Calculated properties

Compound, Case, Method, Remark, log10 of the Mo(110)/ZrO2 uptake rate ratio at 150 °C, log10 of the Mo(110)/ZrO2 uptake rate ratio at 250 °C, log10 of the Mo(110)/ZrO2 uptake rate ratio at 350 °C
"bare Mo(110) versus hydroxylated monoclinic ZrO2(-111), with 4.5 bridging OH per nm²", "initial uptake of bis(tert-butylimido)bis(dimethylamido)molybdenum with no inhibitor, precursor at 10 Pa", transition-state theory on r2SCAN+rVV10 (no better than guessing on published processes), "this method missed its lab check on sticking probabilities; first steps on ideal surfaces, not a film's selectivity; this approach missed its lab check on selectivity; uptake on Mo(110) may be too high", 0.0, 0.0, 0.2